Computed values

When the gas-phase dissociation GeCl3(SMe) → GeCl3 + SMe is calculated with B2GP-PLYP-D3(BJ)//ωB97X-D3(BJ) (remark: not checked against measurements), the bond dissociation energy at 0 K is 3.08 eV.
When the etch step (*Si)SiH2F + HF(g) + H2O(g) → *SiH + H2O(g) + SiH2F2(g) (HF breaking the last Si-Si back bond, with H2O as the proton's relay) on H-covered Si(111) with one adatom bound to each topmost Si (1.15 nm² surface cell) is calculated with r2SCAN+rVV10 (remark: not checked against measurements), the energy of co-adsorption of both molecules prior to reaction (exothermic negative) is -0.84 eV, the reaction energy ΔE_r (free reactants → free products) is -1.30 eV, the final-state energy relative to the separated reactants (products still adsorbed) is -1.68 eV and the desorption energy E_des of both gas-phase products is 0.38 eV.
When vacant O site in a stack of non-crystalline Al2O3 between TaN(001) contacts with 4.8×10¹⁴ more O atoms per cm² (in amorphous Al2O3, 7.8 Å from the outermost electrode layer at interface 1, site with 3 Al nearest neighbours, areal density 8.0×10¹³ cm⁻²) is calculated with r2SCAN (remark: one site in one model; includes a wider rearrangement of the stack; a lone defect's would differ; not checked against measurements), the E_form (E_F = electrode Fermi level, μ referenced to molecular O2) is 6.08 eV, the oxygen scavenging energy of this site, with the O ending as an interstitial in the electrode interior (negative = favorable) is 5.09 eV and the energy change on moving this site's O atom to the closer interface (negative if energetically favorable) is 3.19 eV.
We ran PBE0-D3(BJ)//ωB97X-D3(BJ) on the gas-phase oxidative-addition pathway from Ru(CO)3 + NH3 to RuH(NH2)(CO)3 (remark: the same calculation in ωB97M-V missed its lab check on activation energies) and found that its H(TS) − H(separated reactants) at 298 K on the singlet (S = 0) surface is -31.2 kJ mol⁻¹.
We ran r2SCAN on O interstitial defect in a low-density amorphous InGaZnO4 network (5.24 g cm⁻³) (site geometry at q = 0: peroxide, O(1)–In 2.15, 2.43 Å, O(2)–In 2.15, 2.23 Å, E_F = E_C, ½O2 reference) (remark: a learned potential made the glass; not checked against measurements, and a related check on crystals missed; one site in one model) and found that its energy of formation for charge state 0 is 0.68 eV.
When Ge-doped monoclinic ZrO2 (P21/c) with 3.12% of cation sites doped and uncompensated O vacancies on 1.56% of O sites (no applied stress, one SQS realization with cell contents Zr31GeO63) is calculated with LDA (remark: not checked against measurements), the minimum pseudocubic lattice parameter is 5.083 Å, the intermediate-length cell edge in the pseudocubic setting is 5.187 Å and the longest pseudocubic lattice constant is 5.246 Å.
When Na on Hf's site in monoclinic HfO2 (P21/c) (charge -2, spin 1/2, about C1 symmetry, nucleus: O with 2 Hf at 2.04 to 2.10 Å, 1 O at 2.15 Å and 1 Na at 2.36 Å, with the most spin) is calculated with PBEsol on HSE06 geometries (remark: this charge is never the stable one), the isotropic ¹⁷O hyperfine constant A_iso is -21.4 MHz, the b(¹⁷O) in A∥ = a + 2b is -89.3 MHz, the e²qQ/h for ¹⁷O is -9.04 MHz and the Voronoi spin population of the atom is 0.577 electrons.
We ran LAK on r2SCAN geometries on an In atom (neighbours O at 2.10, 2.15, 2.19, 2.23, 2.25 and 2.27 Å; nearest metal Ga at 2.99 Å; 4.2 Å from the defect) at an O vacancy (charge +1; the missing O was bonded to 4 In; nearest metals In at 2.1 Å, In at 2.1 Å, In at 2.4 Å, In at 2.4 Å and Ga at 3.8 Å) in amorphous InGaO_x (In/Ga = 2/1) (remark: a learned potential made the glass; it may ionize in a larger cell) and found that its N_s↑ − N_s↓ in the atom's PAW sphere is 0.003 electrons, its p contribution to the atom's net spin in its projector augmented-wave (PAW) sphere is 0.002 electrons and its d-orbital spin population in the atom's PAW sphere is 0.001 electrons.
When the tetragonal polymorph of ZrO2 (P42/nmc) with silicon replacing 3.12% of the host cations (no applied stress, one SQS realization with cell contents Zr31SiO64) is calculated with r2SCAN (remark: not checked against measurements), the mean electronic dielectric constant is 5.03.
When a freestanding 0.44-nm-diameter nanowire oriented along the [111] direction of cubic IrAl (No. 221) (modeled as a periodic Al3Ir3 cell of 6 atoms) is calculated with RPBE on rescaled r2SCAN geometries (remark: this method missed its lab check on elements' work functions), the workfunction ϕ is 4.63 eV.
We ran ωB97M-V//PBE0-D3(BJ) on the gas-phase reaction In(NMe2)2(OH) → In(NMe2)2 + OH (remark: not checked against measurements) and found that its BDE at 298 K is 362.4 kJ mol⁻¹, its reaction Gibbs energy, Δ_rG, at T = 298 K and p = 1 bar is 321 kJ mol⁻¹, its reaction Gibbs energy, Δ_rG, at T = 500 K and p = 1 bar is 291 kJ mol⁻¹ and its reaction Gibbs energy, Δ_rG, at T = 700 K and p = 1 bar is 261 kJ mol⁻¹.
When aqueous Si-O scission with NH3 as the etching species (Si(OSiH3)2F-OSiH3 cluster for SiO2) (1 M etchant, 3 more waters treated explicitly, associative channel, distinct from the lowest-lying path found) is calculated with PBE0-D3(BJ)/SMD//B3LYP-D4 (remark: this method missed its lab check; the vibrations don't confirm a saddle), the Gibbs free energy barrier at 25 °C (largest rise from the reactants or any preceding minimum) is 79.0 kJ mol⁻¹.
We ran r2SCAN on a Zn atom (neighbours O at 1.94, 1.95, 1.95 and 2.06 Å; nearest metal Ga at 3.10 Å; 2.58 Å from the defect) at interstitial H (charge +1; as a hydroxyl; nearest metals Zn at 2.5 Å, In at 2.5 Å, Ga at 2.5 Å, Zn at 2.6 Å and In at 2.7 Å) in amorphous indium gallium zinc oxide with an atomic ratio of In:Ga:Zn = 1:3:2 (remark: not checked against measurements; a learned potential made the glass; without the cell's charged background, about 0.2 eV higher per unit of positive charge; with the core hole its sign may differ) and found that its initial-state chemical shift of the Zn 1s binding energy from its mean in the defect-free film is 0.18 eV and its initial-state Zn 1s core-level shift (CLS) from the same atom's binding energy in the pristine structure is 0.38 eV.
We ran RPBE//rev-vdW-DF2 on H adatom on Mo(110) precovered with 5.3 CH3 per nm² (surface cell area 1.12 nm²) (remark: the same calculation in rev-vdW-DF2 missed its lab check on clean surfaces) and found that its formation energy relative to H2(g) is -0.49 eV and its adsorption energy difference from the bare surface (positive if weaker) is 0.09 eV.
We ran transition-state theory on HSE06-D3(BJ)//r2SCAN+rVV10 on the reaction OH* + EtSH → SEt* + H2O (surface group's replacement) on hydroxylated anatase TiO2(001) with 4.7 terminal OH/nm² (1.28 nm² surface cell) (remark: not checked against measurements; the barrier may be largely the molecule's release from another site; the products lie above the transition state) and found that its decadic logarithm of the rate per available site in 1/s, from the gas phase over the barrier, at 1 Torr and 100 °C is -2.1, its decadic logarithm of the rate per available site in 1/s, from the gas phase over the barrier, at 1 Torr and 200 °C is -1.4, its decadic logarithm of the rate per available site in 1/s, from the gas phase over the barrier, at 1 Torr and 300 °C is -1.0, its decadic logarithm of the rate per available site in 1/s, from the gas phase over the barrier, at 1 Torr and 400 °C is -0.7, its base-10 logarithm of the rate constant (s⁻¹) at 100 °C, with the adsorbed state as the initial state is 0.8 and its base-10 logarithm of the rate constant (s⁻¹) at 200 °C, with the adsorbed state as the initial state is 3.3.
We ran ωB97M-V//PBE0-D3(BJ) on the gas-phase reaction ZrCl3(NHtBu) → ZrCl3(NH2) + Me2C=CH2 (remark: not checked against measurements) and found that its 298 K reaction enthalpy is 76.9 kJ mol⁻¹, its reaction Gibbs energy, Δ_rG, at T = 298 K and p = 1 bar is 17 kJ mol⁻¹, its reaction Gibbs energy, Δ_rG, at T = 500 K and p = 1 bar is -26 kJ mol⁻¹ and its reaction Gibbs energy, Δ_rG, at T = 700 K and p = 1 bar is -69 kJ mol⁻¹.
We ran PBEsol + Boltzmann transport with a constant mean free path on SrCuP (P63/mmc) (r2SCAN structure) (remark: the same calculation in r2SCAN missed its lab check; it has a gap, or nearly one, in some functional, so may be no metal; the mean Hall coefficient's sign depends on the scattering that is assumed; so anisotropic that a polycrystal's value can lie far from the mean) and found that its ordinary low-field Hall coefficient R_H for B ∥ a at 295 K (negative for electrons) is -37.5 ×10⁻¹⁰ m³/C, its initial slope dρ_H/dB of the ordinary Hall resistivity at 295 K for B ∥ c (negative if electron-like) is 9.34 ×10⁻¹⁰ m³/C and its ordinary Hall coefficient R_0 in the weak-field limit at 295 K, averaged over directions (negative for electron-like carriers) is -21.9 ×10⁻¹⁰ m³/C.
When cubic RhP3 (No. 204) is calculated with RPBE//rev-vdW-DF2 (remark: not checked against measurements), the ΔG_f(200 °C) in the harmonic approximation, relative to solid Rh and black P is -0.570 eV atom⁻¹, the ΔG_f(300 °C) in the harmonic approximation, relative to solid Rh and black P is -0.564 eV atom⁻¹ and the ΔG_f(400 °C) in the harmonic approximation, relative to solid Rh and black P is -0.557 eV atom⁻¹.
We ran transition-state theory on optB88-vdW//r2SCAN+rVV10 on the reaction Hf(NMe2)4 → Hf(NMe2)3* + NMe2* (Hf(NMe2)4 = tetrakis(dimethylamido)hafnium) at a full inhibitor layer of (dimethylamino)trimethylsilane (bound by SiMe3(NMe2) + H* → SiC3H9* + C2H7N; 2.7 per nm²), less one molecule per cell, on amorphous MoO3 with an OH density of 4.1 nm⁻², as a model of native Mo oxide (cell footprint 1.46 nm², gas pressure set to 10 Pa) (remark: not checked against measurements; from a constrained structure, not a true saddle; its electronic state is in doubt; one patch of a glass that a learned potential made; with estimated vibrations) and found that its log10 of the forward rate constant from the adsorbed state (s⁻¹) at 250 °C is -0.5.
We ran CCSD(T)//PBE0-D3(BJ) on the gas-phase reaction AlMeCl2(SMe2) → AlMeCl2 + Me2S and found that its BDE at 298 K is 100.8 kJ mol⁻¹.
When a Ga atom (neighbours O at 1.83, 1.84, 1.86 and 1.91 Å; nearest metal Zn at 3.05 Å; 2.6 Å from the defect) at interstitial H (charge 0; as H on metal; nearest metals Zn at 1.8 Å, Ga at 2.6 Å, Ga at 2.7 Å, Ga at 2.8 Å and Ga at 2.9 Å) in amorphous GaZnO_x (Ga/Zn = 1/1) is calculated with HSE06 on r2SCAN geometries (remark: a learned potential made the glass; this form is never the stable one in HSE06), the N_s↑ − N_s↓ in the atom's PAW sphere is -0.002 electrons, the p contribution to the atom's net spin in its projector augmented-wave (PAW) sphere is -0.003 electrons and the d-orbital spin population in the atom's PAW sphere is -0.001 electrons.
We ran HSE06 on r2SCAN geometries on β-Ga2O3 (C2/m) with substitutional Ti_Ga at a concentration of 1.6×10²¹ cm⁻³ (4.17% of Ga sites) (ordered neutral dopants, site CN = 6 (O neighbors), undoped-host lattice (r2SCAN), site sym. m, w/o SOC) (remark: not checked against measurements; one dopant per cell can't show mixed charge states) and found that its free carriers per dopant in the host bands is 0.00.
We ran r2SCAN on S on O's site in MgO (Fm-3m) (net spin 0 μB at charge +2 and 1 μB at charge +1) (remark: the spin is unsure; one charge would lose its carrier to a band; this method missed its lab check) and found that its charge-state transition level (2+/+) referenced to the VBM is -0.72 eV and its charge-state transition level (2+/+) under the CBM is 6.41 eV.
We ran RPBE on rescaled r2SCAN geometries on B(i) in cubic CoAl (No. 221) (most favorable position, B surrounded by 2 Co and 4 Al atoms, supplied by B2H6 decomposition with H2 evolution) (remark: not checked against measurements; run without spin, though r2SCAN would give the crystal moments) and found that its E_sol (no ZPE) is 3.14 eV and its solution energy including r2SCAN zero-point energy is 2.85 eV.
When ZrCl4 adsorbed on bare Cu2O(111) (coverage 0.81 per nm², intact) is calculated with RPBE-D3//r2SCAN+rVV10 (remark: not checked against measurements; partly dissociated, with a bond stretched by over 18%; the gap nearly closes, so it's sensitive to the cell and method; a bond of the surface opens), the adsorption energy E_ads (negative = exothermic) is -3.55 eV.
When the aqueous cleavage of the Si-Sb bond of SiH2(OH)-SbH2 (a cluster model of antimony-doped silicon) by HF (3 extra explicit H2O, [etchant] = 1 M, associative pathway) is calculated with ωB97M-V/SMD//B3LYP-D4 (remark: this method missed its lab check; the change with temperature is unreliable), the Gibbs free energy barrier at 80 °C (largest rise from the reactants or any preceding minimum) is 66.1 kJ mol⁻¹ and the decadic logarithm of the Eyring–Polanyi rate per bond in s⁻¹ at 80 °C with etchant at 1 mol dm⁻³ is 3.1.
When a struck N lattice atom in Si3N4 (β-Si3N4, site on a C_3 axis, CN = 3 (Si), 182-atom cell, T = 0 K, E_PKA = 14.3 eV, initial velocity ≈3° off [-1010], 50° from a PKA→neighbor bond, impact parameter b = 1.3 Å to Si at 1.1 Å along the path, one MD run) is calculated with r2SCAN molecular dynamics, the time of maximum E_pot is 45.0 fs, the PKA displacement magnitude Δr at maximum E_pot is 2.19 Å, the closest approach between any two nitrogen atoms in the cell is 1.42 Å, the minimum N–Si distance reached in the cell is 1.44 Å and the closest approach between any two silicon atoms in the cell is 2.26 Å.
We ran r2SCAN+rVV10 on a cubic ZnO (100) slab model (rock salt, Fm-3m, 5 cation layers, no substrate) (no adsorbates) (remark: not checked against measurements) and found that its distance between cation planes 1 and 2, counting inward from the surface (average of top and bottom faces) is 2.091 Å and its distance between cation planes 2 and 3, counting inward from the surface (average of top and bottom faces) is 2.135 Å.
When molecular O2 trapped interstitially in an amorphous In/Ga/Zn oxide, In:Ga:Zn = 3:2:1 (charge -1, as a superoxide ion, with O bonded to In at 2.35 Å, and O bonded to In at 2.42 Å) is calculated with r2SCAN (remark: a learned potential made the glass), the oxygen–oxygen bond length is 1.322 Å, the harmonic frequency of the defect's highest localized mode with the host clamped is 1191 cm-1 and the mean Bader atomic charge Q_B of the specified O atoms is -0.41 e.
When the gas-phase electron-impact dissociative ionization e + CHClI → CClI⁺ + H + 2e is calculated with r2SCAN-D4//ωB97X-D3(BJ) (remark: not checked against measurements), the thermochemical threshold at 0 K is 12.21 eV.
We ran HSE06 on r2SCAN geometries on a Ga atom (bonded to 5 O at 1.83 to 1.99 Å) in amorphous indium gallium zinc oxide with an atomic ratio of In:Ga:Zn = 1:2:1 (undefected host, quenched structure no. 1) (remark: such values missed their lab check; a learned potential made the glass) and found that its ⁷¹Ga quadrupolar coupling constant C_Q is 8.3 MHz.
We ran scalar-relativistic r2SCAN on a two-atom system of uncharged Ni and Ba in free space (energies in the center-of-mass system, collision at zero impact parameter, lowest state found) (remark: not checked against measurements) and found that its closest-approach distance at 1000 eV is 0.635 Å and its closest-approach distance at 3000 eV is 0.4555 Å.